First-principles data

Q: What does DFT (r2SCAN) give for tetragonal calcium gold oxide CaAu2O4 [I41/a, No. 88]?
A: The highest phonon frequency is 675 cm-1, the highest longitudinal phonon frequency at gamma is 675 cm-1, the mean phonon frequency is 337 cm-1, the Debye temperature of the mean phonon frequency is 647 K, the widest phonon gap is 72 cm-1 and the zero point energy is 62.7 meV/atom.